Calculated properties

## (101) face of alpha-cristobalite SiO<sub>2</sub> with 2.4 O-bound trimethylsilyl groups and 2.4 OH groups per square nanometre, N atom (in C4H12N2Sn, which has no bond to the surface; bonded to 2 C and Sn; one of 2 alike) of reacted Sn(NMe2)4 (split into C4H12N2Sn (with no bond to the surface), C2H6N (on Si) and C3H9N (with CH3 from the slab, with no bond to the surface)), surface coverage 0.61 nm⁻²
PBEsol ΔSCF on r2SCAN+rVV10 geometries results
remark: not checked against measurements; one of several forms of this termination; other products may be lower
N 1s core-level shift relative to N bonded to 2 C and Sn in gas-phase Sn(NMe2)4: -1.53 eV

## β-Si<sub>3</sub>N<sub>4</sub>, O<sub>i</sub>–C<sub>Si</sub> pair, charge -2, atom: N with 1 C at 1.43 Å and 2 Si at 1.77 to 1.79 Å, 1.4 Å from the defect
HSE06 ΔSCF on r2SCAN geometries results
remark: such values missed their lab check
N 1s XPS chemical shift vs. the equivalent site in the defect-free crystal: -0.11 eV
N 1s core-level binding energy shift relative to the average over N sites in the perfect crystal: -0.01 eV